First-principles data

compound  space group  functional  remark  bulk modulus [GPa]
Cl6 Mg1 V2  C2/m  rVV10  not the ground state  28
Zr3ZnC  Pm-3m  DFT-HSE06  -  141
S1 Se1 Tl1 Y1  P-6m2  PET-MAD-S 1.6 (machine-learned potential)  -  42
AuPt2Sn  P4/mmm  PET-OMat-S (machine-learned potential)  -  155